Calculated properties

fluorinated monoclinic HfO2(-111) surface (18.3 F/nm²), surface Hf atom (bonded to 3 O and 4 F, and to P of the adsorbate; 2.1 Å below the adsorbate-free surface's top heavy atom) beside intact adsorbed PH3, coverage 0.76 per nm² by PBEsol ΔSCF on r2SCAN+rVV10 geometries (remark: its lab check passed, but had no case like this; the surface is metastable, as it has a lower form; a bond of the surface opens; less sure for a transition metal in a compound) => Hf 4f7/2 binding energy shift relative to the substrate peak 0.87 eV
In-Ga-Zn oxide (amorphous, 1:2:1 metal atomic ratio), Ga atom (bonded to 4 O; to 5 O without the defect; 2.81 Å from the defect) at interstitial H (charge -1; as H on metal; nearest metals Ga at 1.5 Å, Ga at 2.6 Å, Ga at 2.8 Å, Ga at 3.4 Å and Zn at 3.4 Å) by r²SCAN (remark: such values missed their lab check; a learned potential made the glass; usually not the lowest form at this charge; includes a lasting rearrangement of the glass) => ⁷¹Ga NMR quadrupolar coupling parameter C_Q 23.5 MHz, EFG asymmetry parameter η 0.07
S substituting for O near the interface of amorphous HfO2 on single-layer MoS2, 1.4 Å into the amorphous HfO2 from interface 2, at a site bonded to 3 Hf by HSE06+D3(BJ) (remark: one site in one model; includes a wider rearrangement of the stack; its depth differs with its charge; this method missed its lab check; includes rebonding) => ΔQ (+4/+2) 12.0 amu^½ Å
amorphous In-Ga-Zn oxide (In:Ga:Zn = 2:1:3), Ga atom (bonded to 4 O; 2.61 Å from the defect) at an O vacancy (charge +2; the missing O was bonded to 3 In and 1 Ga; nearest metals In at 2.2 Å, In at 2.3 Å, In at 2.5 Å, Ga at 2.6 Å and Ga at 3.1 Å) by HSE06 on r2SCAN geometries (remark: such values missed their lab check; a learned potential made the glass) => ⁷¹Ga NMR quadrupolar coupling parameter C_Q -12.4 MHz
rhodium silicide in P2_13, B20 structure, in shear on (001) along [110], other stresses relaxed by r²SCAN => shear-induced dilatation at 20.1% shear strain 2.1 %, shear-induced dilatation at 21% shear strain 2.5 %, shear-induced dilatation at 21.9% shear strain 3.1 %, shear-induced dilatation at 22.8% shear strain 3.7 %, shear-induced dilatation at 24.5% shear strain 4.8 %
amorphous Ga-Zn-O with Ga:Zn = 1:5, Zn atom (bonded to 4 O; 3.26 Å from the defect) at interstitial H (charge -1; as H on metal; nearest metals Zn at 1.7 Å, Zn at 1.7 Å, Ga at 2.9 Å, Zn at 3.2 Å and Zn at 3.2 Å) by HSE06 on r2SCAN geometries (remark: such values missed their lab check; a learned potential made the glass; usually not the lowest form at this charge) => ⁶⁷Zn quadrupole coupling constant (C_Q) 18.6 MHz
SiO2(101) surface (α-cristobalite) bearing 4.9 OH/nm² as single silanols, reaction O-AlEt2* + O3 → O-AlEt(OOOEt)* (oxidant's insertion; following O-H* + AlEt3 → O-AlEt2* + C2H6; the grafted Al is bonded to one O and one OH of the surface), 1.63 nm² cell by r2SCAN+rVV10 (remark: not checked against measurements; a barrierless path may exist; a lower path may exist; a spin crossing wasn't calculated; an electron probably moves on adsorption; its electronic state is in doubt; one determinant describes ozone poorly; the surface has already gained unpaired spins) => transition-state energy relative to the adsorbed state 0.22 eV
c-BN:S (F-43m) with S_N on 6.25% of N sites, 5.3×10²¹ cm⁻³, periodic array of neutral dopants, at the undoped r2SCAN lattice, no spin-orbit coupling by LAK on r2SCAN geometries (remark: the same calculation in HSE06 missed its lab check; the Fermi level is uncertain) => EF − EV 5.962 eV
H at an N vacancy near the interface of hexagonal BN with monolayer MoS2, 1.8 Å into the h-BN from interface 1 by TASK (remark: one site in one model; includes a wider rearrangement of the stack; its depth differs with its charge; the same calculation in HSE06 missed its lab check) => trap level Et(+2/0) measured from EV of the MoS2 monolayer 0.87 eV
the gas-phase protolysis Ta(OH)2Cl3 + H2O → Ta(OH)3Cl2 + HCl by r2SCAN-D4//ωB97X-D3(BJ) (remark: the same calculation in ωB97M-V missed its lab check on transition metals' reaction enthalpies) => 298 K reaction enthalpy -0.1 kJ mol⁻¹
zinc-blende GeSi, W dopant on a Ge site (WGe), ordered model, charge -2 by GGA-PBEsol (remark: from a small supercell, whose images affect the defect strongly) => W self-force constant (same in all directions) 20.9 eV/Å²
a regular O atom near the interface of amorphous Al2O3 on SnO(001), 3.8 Å into the amorphous Al2O3 from interface 2, total charge +1, reaction: O-H → H on another O, sought towards the channel's middle by HISS + transition-state theory with a kT/h prefactor (remark: one path at one site in one model; an end point may not be fully relaxed; the path dips below its end; not checked against measurements) => log10 of the ZPE-corrected reverse rate constant in s⁻¹ at 125 °C -0.6, log10 of the ZPE-corrected reverse rate constant in s⁻¹ at 400 °C 5.1
molybdenum in Im-3m, substitutional-interstitial Cl-O pair (Cl on the Mo site), 108-site supercell, 4.08 Å apart, sharing 1 host neighbour, O beside 5 Mo by PBEsol on rescaled r2SCAN geometries (remark: not checked against measurements; the interaction reaches far, so further shells and periodic images may matter) => E_bind (> 0 attractive, < 0 repulsive) 0.352 eV
O interstitial near the Al2SiO5/GaN(0001) interface, 1.3 Å into the GaN from interface 2, the N face, (000-1), of GaN against Al2SiO5, bonded to 4 Ga at charge +2, bonded to 3 Ga at charge -2 by HSE (remark: one site in one model; a metastable level; this method missed its lab check) => Et − Ev (+1/0), GaN 1.18 eV, (+1/0) charge transition level below the CBM of GaN 2.03 eV, trap energy ET − EV for the +1/0 transition, with respect to the a-Al2SiO5 valence band 2.13 eV, E_CBM(a-Al2SiO5) − ε(+1/0) 3.58 eV
gaseous SnMe3(OMe), name: methoxotrimethyltin by binary-encounter-Bethe (BEB) theory on G0W0 levels//ωB97X-D3(BJ) (remark: not checked against measurements) => electron kinetic energy at the ionisation cross-section peak (E_peak) 72 eV
planar-constrained hexagonal h-AlN with 16.7% of the cations replaced by Zn and 16.7% by Hf, clamped to the wurtzite phase's (0001) plane at -1% biaxial strain, one quasi-random Al32Zn8Hf8N48 cell by r2SCAN+rVV10 => V per cation 20.51 Å3, c/a axial ratio 1.471, average in-plane normal stress, (σ1 + σ2)/2, tension positive -30.9 GPa
bare GaN(10-10), surface Ga atom (bonded to 3 N, and to Cl of the adsorbate; 0.2 Å below the adsorbate-free surface's top heavy atom; one of 2 alike) beside reacted SiHCl3 (split into Cl2HSi (on Ga and N) and Cl (on Ga)), coverage 1.01 per nm² by r2SCAN ΔSCF on r2SCAN+rVV10 geometries (remark: its lab check passed, but had no case like this; other products may be lower) => Ga 2p3/2 binding energy shift relative to the substrate peak 0.46 eV, initial-state part of BE(Ga 2p3/2) − BE(substrate Ga 2p3/2) 0.37 eV, final-state relaxation term in BE(Ga 2p3/2) − BE(substrate Ga 2p3/2) 0.09 eV
gaseous Ru(Me-amd)2(CO)2, 10 Pa in 100 Pa of N2, Me-amd: N,N'-dimethylacetamidinate by unimolecular rate theory on r2SCAN-D4//PBE0-D3(BJ) (remark: the same calculation in ωB97M-V missed its lab check on main-group rates) => decadic logarithm of the maximum total rate coefficient for single-step unimolecular decomposition in s⁻¹ at 200 °C -1.7
O vacancy with extra NH, near the a-HfO2/a-In2O3 interface, 1.0 Å into the amorphous HfO2 from interface 1 by r²SCAN (remark: one site in one model; a metastable level in HSE06; the passivant doesn't stay bonded at the defect; the defect moves or rebonds away from this site; a nearby site is lower; a lower state of another sort isn't counted; includes a wider rearrangement of the stack; its depth differs with its charge; the same calculation in HSE06 missed its lab check) => trap energy ET − EV for the +4/+3 transition, with respect to the a-In2O3 valence band 1.10 eV
clean GaAs(110), reaction SiH4(g) → SiH3* + H* (dissociative adsorption; SiH3 goes to the As atom and H to the Ga atom) at two top atoms that face each other across a trough (bare Ga and bare As), 1.35 nm² cell by HSE06-D3(BJ)//r2SCAN+rVV10 (remark: not checked against measurements) => ΔE_ads before reaction (negative if bound) -0.47 eV, E(product) − E(separated reactants) -0.42 eV
SiBrCl on Si-terminated Mo5Si3(110) by optB88-vdW//rev-vdW-DF2 (remark: the same calculation in rev-vdW-DF2 missed its lab check) => E_form using HCl, SiH4, HBr and H2 gases as references -2.85 eV
added Pd atom in a-W4N, relaxed from the largest voids, mean over sites by PBEsol on r2SCAN geometries (remark: the same calculation in r2SCAN missed its lab check; a learned potential made the glass; some hops end in hardly any well; single hops understate the barrier to diffusion) => lowest single-hop migration barrier 1.99 eV
NiO (100) surface, no adsorbates, etch step NF3(g) → F (on 1 Ni) + NF2 (on 1 Ni) (NF3 breaking its N-F bond), 1.38 nm² cell by r2SCAN+rVV10 (remark: not checked against measurements; no Hubbard U) => adsorption energy of the reactant in the initial state, negative when bound -0.54 eV, energy of the product relative to the separated reactants -1.28 eV
CH3C(CH2)N* dissociation to CH3CN* and CH2* on the Si-terminated CoSi2(111) surface at a precoverage of 5.4 N nm⁻², 1.12 nm² cell by rev-vdW-DF2 (remark: the layer has a lower arrangement that the search missed; the barrier may be too high, as the path starts above the reactants' lowest state; the surface itself rearranges; may include a further rebuilding of the surface; the layer is metastable) => transition-state C–C bond length for the bond being broken 2.05 Å, modulus of the imaginary harmonic frequency of the transition structure on a rigid slab 295 cm-1, net Bader charge of the adsorbate at the transition state -1.61 e, zero-point energy correction to the forward activation energy -0.11 eV
Re_Pd in a-Pd80Si20, mean over sites by PBEsol on r2SCAN geometries (remark: not checked against measurements; a learned potential made the glass; only 1 site gave a value; sites were chosen for an easy hop of the host's atom) => Em (hop into adjacent Pd vacancy) 0.48 eV
(0001)-oriented β-Si3N4 with 6.0 NH2 and 6.0 NH surface species per nm², band of the Si-N stretch of NH2 bonded to Si (mixed with the motion of the slab's own bonds; 7 modes per cell) at the reacting site before the step N-H* + MoF6 → N-MoF5* + HF, 1.5 nm² cell by GGA-PBEsol (remark: not checked against measurements; other bonds also changed, which the equation doesn't show) => IR intensity per cell with the field normal to the surface 74 km/mol
aqueous Zr-O scission with H2PO4⁻ as the etching species (Zr(OH)3-OZr(OH)3 cluster for ZrO2), 3 further explicit waters, etchant at 1 mol/L, a path on which the metal first binds the new group by LC-ωPBE-D3(BJ)/SMD//B3LYP-D4 (remark: this method missed its lab check; the metal has fewer neighbors than in many solids, so may react far more easily than its film; the metal may hold too few waters; ωB97M-V's barriers on metals are below measured ones; forms with a further bridge, which can be much lower, were left out) => ΔG‡(25 °C, largest rise from reactants or any earlier minimum) 44.3 kJ mol⁻¹, log10 k (Eyring, per bond, k in s⁻¹, 25 °C, 1 M etchant) 5.0
Sc/Cl co-substituted polar orthorhombic Hf0.5Zr0.5O2, Sc at 6.25% of the cation sublattice and Cl at 3.12% of the anion sublattice, stress-free, one quasi-random Hf15Zr15Sc2O62Cl2 cell, uniform polarization reversal through the tetragonal structure by r2SCAN+rVV10 (remark: the tetragonal structure is distorted) => mean anion displacement between the two polarization states, relative to the cations 0.589 Å, effective anion charge averaged over the switching path -1.87 e
F-43m phase of ZnSe with Ga-for-Zn substitution at 6.25% of the Zn positions (doping level 1.4×10²¹ cm⁻³), periodic array of neutral dopants, at the undoped r2SCAN lattice, no spin-orbit coupling by HSE06 on r2SCAN geometries (remark: not checked against measurements; unreliable, as the coarse k-mesh may polarize the carriers falsely; its carriers are neither clearly free nor bound) => total magnetic moment per dopant 1 Bohr magnetons, on-site magnetic moment of gallium 0.28 Bohr magnetons, magnetic moment on the ligands of Ga 0.34 Bohr magnetons
the aqueous cleavage of the Ge-Si bond of GeH2(SiH3)-SiH3 (a cluster model of SiGe) by HF2⁻, 1 further explicit water, etchant at 1 mol/L, direct path with no adduct by ωB97M-V/C-PCM//B3LYP-D4 (remark: this method missed its lab check; with so few waters the separated reactants lie too high, so the etchant seems too reactive) => Gibbs free energy of association of the separated reactants into the reactant complex at 25 °C 38.0 kJ mol⁻¹, Gibbs energy of the transition state relative to the separated reactants (Si-F forms, Ge-F forms, Ge-Si breaks and H transfer, 25 °C) 159.7 kJ/mol, free energy of the product complex with respect to the isolated reactants at 25 °C 24.2 kJ mol⁻¹
beta-Ga2O3 in C2/m, Fe on Ga's site next to Mg on Ga's site, charge 0, spin 2, on the Ga site with 6 O at a mean 2.00 Å and the Ga site with 6 O at a mean 2.00 Å, about C1 symmetry, nucleus: Ga with 4 O at 1.82 to 1.88 Å, 3.33 Å from the atom with the most spin by r2SCAN on HSE06 geometries (remark: the isotropic part lacks core polarization; in a test radical the isotropic part was over 25% off the all-electron value) => gallium-69 contact hyperfine constant 9.93 MHz, dipolar hyperfine coupling T(⁶⁹Ga) (A∥ = A_iso + 2T) 1.15 MHz
tungsten in Im-3m, randomly distributed substitutional Mo on W sites, 12.0 per 100 lattice sites by GGA-PBEsol => DOS at EF 0.46 states/(eV atom)